First-principles data

When the (102) surface of BaPb2Bi2 (I4/mmm) is calculated with r2SCAN+rVV10 (remark: perhaps lowered by a distortion), the specific surface energy is 0.5 J m-2.

We ran DFT-r2SCAN on a (01-2)-oriented Ta3ScNa6Si6O24 surface (No. 1) (remark: may be polar) and found that its specific surface energy is 1.3 J m-2.

We ran DFT-r2SCAN on a (121)-oriented SnAuCa surface (No. 44) and found that its specific surface energy is 0.7 J m-2.

When a (10-14)-oriented calcite-type scandium borate surface is calculated with DFT-r2SCAN, the specific surface energy is 1.0 J m-2.